DFT results

rhombohedral Au₃VSSe₃ (space group R3m) was studied in DFT-HSE06, where its bulk modulus B0 equals 34 GPa.
Within PET-OMat-S (machine-learned potential), monoclinic La₂MnIr₂ (space group C2/m) is found to have a bulk modulus B0 of 91 GPa.
Within HSEsol, tetragonal WRh₃ (space group I4/mmm) is found to have a bulk modulus B0 of 346 GPa.
tetragonal TiGeSe (space group P4/nmm) was studied in DFT-PBEsol, where its bulk modulus B0 equals 118 GPa.
monoclinic BeZn₃S₃Se (space group Cm) was studied in DFT-r2SCAN, where its bulk modulus B0 equals 79 GPa.
tetragonal NbPt₈ (space group I4/mmm) was studied in MACE-MPA-0 (machine-learned potential), where its bulk modulus B0 equals 259 GPa.
Within DFT-HSE06, tetragonal NbAu₂Co (space group P4/mmm) (on the lattice of NbIr2Co) (remark: doubtful) is found to have a bulk modulus B0 of 362 GPa.
CuPdCo2O4 (space group P2/m) was studied in SevenNet-l3i5 (machine-learned potential), where its bulk modulus B0 equals 118 GPa.